DFT results

[r²SCAN] Hf2TaOs intermetallic [Fm-3m, No. 225], (2 1 0) surface plane: work function = 3.7 eV
[r²SCAN] Ho2Pt [I4/mcm], (101) surface: work function = 3.2 eV
[r²SCAN] niobium gallium germanide NbGaGe [Cmcm, No. 63], (0 1 0) surface plane: work function = 4.2 eV
[r²SCAN] scandium zirconium nitride Sc3Zr4N8 [C2/m, No. 12], (1 1 1) surface plane: work function = 2.7 eV
[r²SCAN] NbCu2Au15In2 [C2/m], (011) surface: work function = 4.5 eV
[r²SCAN+rVV10] LaRu2B2 [Fddd], (111) surface: work function = 3.0 eV
[r²SCAN] cubic BaNbO3, (2 1 0) surface plane: work function = 2.1 eV
[r²SCAN+rVV10] Ni3B [Pnma], (120) surface, no spin: work function = 4.9 eV
[r²SCAN] vanadium zinc silicide V4ZnSi7 [C2/c, No. 15], (2 6 -1) surface plane: work function = 4.4 eV
[r²SCAN] B4 Hf2 N4 Zr5 [R-3m, No. 166], (0001) surface plane: work function = 4.7 eV
[r²SCAN] As1 Hf4 N4 Te1 [P-6m2, No. 187], (0001) surface plane: work function = 5.5 eV
[r²SCAN] VMnCo2 intermetallic [Fm-3m, No. 225], (3 3 1) surface plane: work function = 4.1 eV
[r²SCAN+rVV10] LuPd3 intermetallic [Pm-3m, No. 221], (1 1 0) surface plane: work function = 4.2 eV
[r²SCAN+rVV10] bismuth telluride BiTe2 [P-3m1, No. 164], (11-20) surface plane: work function = 4.6 eV
[r²SCAN] TaPt3 intermetallic [Pmmn, No. 59], (0 2 1) surface plane: work function = 5.0 eV
[r²SCAN] Ge1 N1 Zr3 [Cmcm, No. 63], (1 3 2) surface plane: work function = 3.5 eV